First-principles data

At the B2GP-PLYP-D3(BJ)//ωB97X-D3(BJ) level, gaseous WSF4 (name: tetrafluorosulfidotungsten) (remark: not checked against measurements) shows a vertical ionization potential of 11.85 eV, an adiabatic ionisation energy of 11.19 eV, an EA_v of 1.72 eV, an EA_ad of 2.19 eV and a VDE of the anion of 2.64 eV.
At the harmonic transition-state theory on RPBE//rev-vdW-DF2 level, CH$_3$CH$_2$CH$_2$* → CH$_3$CHCH$_2$* + H* on Ru(0001) shows a log10 of the forward rate coefficient in s⁻¹ at 200 °C of 11.5, a log10 of the forward rate coefficient in s⁻¹ at 300 °C of 11.8, a log10 of the forward rate coefficient in s⁻¹ at 400 °C of 11.9 and a log10 k$_b$ (s⁻¹ per site, unit coverages) at 300 °C of 7.7.
According to HSE06 + Boltzmann transport with a constant relaxation time, A15 InNb$_3$ (cell and coordinates from the r²SCAN meta-GGA) (remark: the same calculation in r2SCAN missed its lab check on Hall coefficients for a constant mean free path; the lattice has imaginary phonons at 295 K in one or more functionals; the mean Hall coefficient's sign depends on the scattering that is assumed) has an ordinary Hall coefficient R$_0$ in the weak-field limit at 295 K (negative for electron-like carriers) of 0.888 ×10⁻¹⁰ m³/C.
At the RPBE//rev-vdW-DF2 level, CH$_2$CHCCH on the (111) surface of molybdenum (remark: the same calculation in rev-vdW-DF2 missed its lab check on binding energies) shows a harmonic Gibbs free energy of adsorption at 10 Pa and 200 °C of -1.32 eV, a harmonic Gibbs free energy of adsorption at 10 Pa and 300 °C of -1.02 eV and a harmonic Gibbs free energy of adsorption at 10 Pa and 400 °C of -0.72 eV.
According to harmonic transition-state theory on rev-vdW-DF2, the reaction ScCp2* + AlH(CH3)2Cl* → Sc(CH3)Cp2* + AlH(CH3)Cl* on Al/Sc-terminated Al3Sc(111) (remark: this method missed its lab check on barriers; only an estimate, as no saddle converged) has a log10(k$_f$/s⁻¹) at 200 °C, per site at unit coverages of 0.0, a log10(k$_f$/s⁻¹) at 300 °C, per site at unit coverages of 2.1, a log10(k$_f$/s⁻¹) at 400 °C, per site at unit coverages of 3.6 and a log10 k$_b$ (s⁻¹ per site, unit coverages) at 300 °C of 5.0.
At the HSE06 ΔSCF on r2SCAN+rVV10 geometries level, a Cl atom (bonded to Ga of the surface) of reacted SiHCl3 (split into Cl2HSi (on O and Zn) and Cl (on Ga)) on pristine surface of amorphous InGaZnO$_4$ (adsorption density 0.86 nm⁻²) (remark: its lab check passed, but had no case like this; one small patch, and a learned potential made the glass; other products may be lower) shows a Cl 2p3/2 core-electron binding energy (CEBE) from the adsorbate-free substrate's vacuum level on a scale anchored to one measured line of 204.77 eV.
According to HSE06 ΔSCF, an O atom (bonded to 2 Si at 1.63 to 1.64 Å with an angle of 131°; 5.3 Å from the defect's centre; 1.6 Å into the amorphous SiO2 from the interface) at a regular Si-Si bond with added F (charge +1; 0.6 Å into the Si from the interface) in a stack of SiO$_2$/Si(001) stack (structure 3) (remark: atoms' shifts narrowly missed their lab check; one small model of the interface; the passivant doesn't stay bonded at the defect; the named bond stays whole, and another breaks) has a ΔBE (O 1s, same atom, with defect minus without) of 0.34 eV.
According to r2SCAN meta-GGA, vacancy-compensated Y-doped Pca2₁ Hf$_{0.5}$Zr$_{0.5}$O$_2$, Y on 6.25% of cation sites and vacancies on 1.56% of O sites ((001) layer under equibiaxial strain of 0%, one Hf$_{15}$Zr$_{15}$Y$_2$O$_{63}$ special quasi-random cell, domain-wall-free polarization reversal through the tetragonal phase) (remark: not checked against measurements) has a ΔE between final and initial polarization states, E$_{final}$ − E$_{initial}$, with dopants kept on their original sites of 16.2 meV per formula unit and a P$_s$ along c (ΔP/2) of 46.9 μC cm⁻².
According to HSE06 hybrid DFT, Sb on Al's site in alpha-Al2O3 in R-3c (charge -3, spin 1/2, about C1 symmetry) (remark: this charge is never the stable one) has a total spin population on the Al atoms of 0.13 electrons, a total spin population on the O atoms of 0.46 electrons and a total spin population on the Sb atoms of 0.41 electrons.
According to r2SCAN+rVV10, 2L SnS$_2$ with parallel AbC BcA stacking (stacking notation starts at the bottom, capitals mark anions) (remark: not checked against measurements) has a ΔE$_{stack}$ vs. AbC AbC of 7.21 meV per unit cell.
At the PBE0-D3(BJ) on r2SCAN+rVV10 geometries level, the reaction Si-N + HF → Si-F + H-N of one molecule with one Si-N bond in a-SiOCN containing 11 at.% H (Si$_{40}$O$_{40}$N$_{18}$C$_{10}$H$_{14}$ cell) (for a single 1.73 Å bond selected for its low transition-state energy, attacked Si coordinated by 3 O and 1 N, leaving N by 1 H and 2 Si at 116° and 116° to that bond) (remark: the glass is a bond-switching model) shows a theoretical Γ-point band gap of the cell before the molecule is introduced of 6.04 eV, a theoretical supercell band gap at Γ with the unreacted molecule nearby of 6.07 eV and a theoretical E$_g$(Γ) of the product cell of 6.20 eV.
According to HSE06-D3(BJ) on r2SCAN+rVV10 geometries, an isolated He atom on a freestanding graphene monolayer with a single C vacancy defect (remark: r2SCAN+rVV10 missed its lab check on the few such cases measured; partly strain, at r2SCAN+rVV10's lattice constant) has a ΔE$_{TS}$ for permeation (vs. free gas) of 3.43 eV.
According to r2SCAN+rVV10, O-deficient Sc-doped monoclinic ZrO$_2$ (P21/c), 6.25% of cations replaced by Sc, 1.56% of O sites vacant to balance the dopant and 3.12% more vacant and uncompensated (cell and ions relaxed to zero stress, single Zr$_{30}$Sc$_2$O$_{61}$ SQS cell) (remark: not checked against measurements) has a theoretical band gap (counting any defect levels) of 0.88 eV.
According to r2SCAN on PBEsol geometries, Pt solute substituting for W at the edge dislocation with Burgers vector 1/2⟨111⟩ in W (tungsten) in Im$\bar{3}$m (1/2⟨111⟩(110) slip system, dislocation line along ⟨112⟩, one defect every 7.7 Å along the dislocation) (remark: this method missed its lab check) has a segregation energy to the dislocation, sign chosen so that positive means attraction of 1.60 eV.
At the rev-vdW-DF2 level, CHCCHCHC* → CHCCH* + CHC* on Cu(111) (remark: this method missed its lab check) shows a forward activation barrier from the adsorbed reactant of 1.71 eV.
At the r2SCAN meta-GGA level, substitutional Ni on the Ru site at the Σ3 (111)[1$\bar{1}$0] symmetric tilt grain boundary of CsCl-type RuAl (on a Ru site at a distance of 1.2 Å from the grain boundary plane, 1 solute atom per 0.62 nm² of boundary) (remark: not checked against measurements) shows an E$_{seg}$ relative to a substitutional site in bulk RuAl (negative if bound) of 0.18 eV.
According to r2SCAN-D4//ωB97X-D3(BJ), the gas-phase dissociative ionization e⁻ + GaMe(OH2) → Ga(OH2)⁺ + CH3 + 2 e⁻ (remark: not checked against measurements) has a thermochemical threshold E$_{th}$(0 K) of 7.76 eV.
According to r2SCAN meta-GGA, an In atom (bonded to 5 O; 3.87 Å from the defect) at an O vacancy holding one H (charge -1; as H on metal; the missing O was bonded to 2 In and 2 Zn; nearest metals Zn at 1.8 Å, In at 2.0 Å, In at 2.3 Å, Zn at 2.4 Å and Zn at 3.3 Å) in amorphous In-Zn oxide (In:Zn = 1:3) (remark: such values missed their lab check, which had only other elements; a learned potential made the glass; it may ionize in a larger cell; metals trap two of the electrons, and in HSE06 such forms are almost never as stable as charge +1) has an indium-115 quadrupolar coupling C_Q of 84 MHz and an electric field gradient asymmetry parameter of 0.46.
According to rev-vdW-DF2, a stack of α-In2Se3-type Ga2Se3 (fourfold side down), α-In2Se3-type Ga2Se3 (fourfold side up) and α-In2Se3-type Ga2Se3 (fourfold side down) (bottom to top) in AbBcA BaCcB CaAbC stacking (stacking notation starts at the bottom, capitals mark anions) (remark: not checked against measurements) has an interlayer distance between the facing atomic planes of layers 1 and 2 from the bottom of 3.092 angstrom and an interlayer distance between the facing atomic planes of layers 2 and 3 from the bottom of 3.216 angstrom.
According to B2GP-PLYP-D3(BJ)//ωB97X-D3(BJ), the gas-phase dissociative ionization e⁻ + GaMe2(dmp) → GaMe(dmp)⁺ + CH3 + 2 e⁻ (dmp: 3-dimethylaminopropyl) (remark: not checked against measurements) has a thermochemical threshold E$_{th}$(0 K) of 7.93 eV.
At the r2SCAN-D4/SMD//B3LYP-D4 level, the aqueous cleavage of the Si-Si bond of SiH3-SiH3 (a cluster model of silicon) by OH⁻ with N(CH3)4⁺ (3 further explicit waters, etchant at 1 mol/L, its parts already together, associative path) (remark: this method missed its lab check) shows a ΔG(separated reactants → product complex) at 25 °C of -73.7 kJ/mol.
At the r2SCAN meta-GGA level, shear displacement by [001] across the (010) plane in PdGe (palladium monogermanide) in Pnma (1.78 Å gap between the atomic planes sheared past each other, unit cell with b < a < c) shows a Burgers vector magnitude of the slip of 6.281 angstrom.
At the HSE06 hybrid DFT level, a germanium vacancy in zinc-blende SiGe in F$\bar{4}$3m (an ordered alloy, charge -2, spin 1, about D2d symmetry, nucleus: Ge with 4 Si at 2.40 to 2.41 Å, 6.26 Å from the atom with the most spin, mean of 8 alike) (remark: a lower, rearranged state exists; the state is in doubt; the isotropic part lacks core polarization) shows a smallest-magnitude principal value of the ⁷³Ge hyperfine tensor of -0.68 MHz, a ⁷³Ge principal hyperfine coupling constant of intermediate magnitude of -0.70 MHz and a ⁷³Ge principal hyperfine coupling constant (largest in magnitude) of -1.22 MHz.
At the HSE06 ΔSCF on r2SCAN geometries level, an In atom (with a share of the trapped electrons; neighbours O at 2.11, 2.16, 2.25 and 2.41 Å; nearest metal In at 2.87 Å; 3.38 Å from the defect) at interstitial H (charge -1; as a hydroxyl; nearest metals Zn at 2.6 Å, In at 2.8 Å, In at 2.9 Å, In at 3.1 Å and In at 3.1 Å) in amorphous In-Ga-Zn oxide (In:Ga:Zn = 5:1:3) (remark: not checked against measurements; a learned potential made the glass; metals trap two of the electrons, and in HSE06 such forms are almost never as stable as charge +1; includes a lasting rearrangement of the glass; without the cell's charged background, about 0.2 eV higher per unit of positive charge) shows an In 3d BE shift vs. mean In BE of the defect-free film of -0.27 eV.